DFT results

At the PBE0-D3(BJ)//ωB97X-D3(BJ) level, the gas-phase dissociative ionization e⁻ + SiMe3(SH) → SiMe2(SH)⁺ + CH3 + 2 e⁻ (remark: not checked against measurements) shows a reaction threshold energy from thermochemistry at 0 K of 10.05 eV.
According to r²SCAN+rVV10, Ca and Hf co-doped wurtzite Al$_{0.75}$Sc$_{0.25}$N (8.33% and 8.33% of cation sites, respectively) (zero external stress, random alloy modelled by one Al$_{28}$Sc$_{12}$Hf$_4$Ca$_4$N$_{48}$ SQS) has a Ca effective coordination number of 4.0, an average length of bonds to Ca of 2.273 Å, a N effective coordination number of 3.6 and an average length of bonds to N of 1.960 Å.
According to binary-encounter-Bethe (BEB) theory on Hartree-Fock orbitals with an ωB97M-V threshold, gaseous SiBrI (name: bromoiodosilylene) (remark: not checked against measurements) has a peak electron-impact total ionization cross section (TICS) of 12.7 Å² and an electron energy at the ionization cross section maximum of 56 eV.
At the rev-vdW-DF2 on r²SCAN+rVV10 geometries level, one H2O molecule in organosilicate glass (SiCOH) with two methyl groups to three Si (modelled as Si27C18O45H54) (remark: not checked against measurements; the glass is a bond-switching model; in some cells a lower path may be missing, or the top is approximate, as no saddle converged) shows an energy barrier for permeation from the gas phase to the highest saddle point on the most favourable path through the glass, median across 5 simulation cells of -0.06 eV and a median of E$_{TS}$ − E$_{min}$ for diffusion over 5 cells (TS: highest point of the easiest path through the glass, min: lowest-energy site) of 0.36 eV.
At the DFT (LDA) level, w-AlN:La with La at 16.7% of cation sites (zero external stress, random alloy modelled by one Al$_{40}$La$_8$N$_{48}$ SQS) (remark: not checked against measurements) shows a cell parameter a of 3.224 Å and a unit-cell edge c of 5.147 Å.
At the HSE06 (partly with r²SCAN force constants) + T-matrix and Boltzmann transport level, a Cd$_{Zn}$ center in ZnTe (F-43m) (neutral defects at 1e20 cm⁻³) (remark: the same calculation in r2SCAN missed its lab check; a lower structure may have been missed; this charge state may not be the stable one) shows a lattice thermal conductivity at room temperature with defect scattering from the mass difference only of 16.6 W m-1 K-1 and a LTC at room temperature with the defect modelled solely by changes in interatomic force constants of 16.7 W m-1 K-1.
At the RPBE on r²SCAN geometries level, W diffusion via vacancies in NiAl (Pm-3m) (substitutional on the Ni site, paired with V_Ni) (remark: not checked against measurements) shows a solute–vacancy binding enthalpy at 0 K (positive when the pair is bound) of 0.11 eV.
According to HSE06-D3//r²SCAN+rVV10, tricarbonyl(2,3-dimethylbutadiene)ruthenium adsorbed on bare α-MoO3(010) (adsorbed without dissociation, 0.77/nm²) (remark: not checked against measurements; the gap nearly closes, so it's sensitive to the cell and method) has an electronic adsorption energy ΔE$_{ads}$, exothermic negative of -0.58 eV.
At the optB88-vdW//rev-vdW-DF2 level, MoOCl* → MoCl* + O* on the Si-terminated (10-11) surface of hexagonal MoSi$_2$ (remark: the same calculation in rev-vdW-DF2 missed its lab check) shows a transition-state energy relative to the adsorbed reactant of 0.38 eV.
According to DFT-r2SCAN, Sn at the Cu(111)/Al-terminated wurtzite AlN(0001) coincidence interface (solute on an Cu site 3.2 Å from the interface, one per 0.72 nm², 13:9 cell match, 13.9° rotation, AlN strain -2.2% and -2.2%) (remark: not checked against measurements; an idealized interface, with no sites tried inside the AlN) has a solute binding energy relative to a substitutional site in bulk Cu, negative if bound of -0.11 eV.
At the HSE06 on r²SCAN+rVV10 geometries level, Pca2₁ ZrO$_2$ with 3.12% Ta on cation sites and 1.56% N on anion sites (zero stress, single Zr$_{31}$TaO$_{63}$N SQS, homogeneous polarization switching via Pbcm, O ions crossing the cation planes) (remark: not checked against measurements) shows a polarization switching barrier of 161.4 meV per formula unit.
According to r²SCAN+rVV10, the reaction Ru(tmm)(CO)3 → Ru(tmm)(CO)2* + CO* (Ru(tmm)(CO)3 = tricarbonyl(trimethylenemethane)ruthenium) at a full inhibitor layer of N,N-dimethylaniline (bound by PhNMe2 → C8H10N* + ½ H2; 2.2 per nm²) on clean TiN (100) facet (surface cell area 1.78 nm²) has a transition-state Ru–C distance (reacting atoms) of 2.86 Å and a transition-state C–Ti distance (reacting atoms) of 3.48 Å.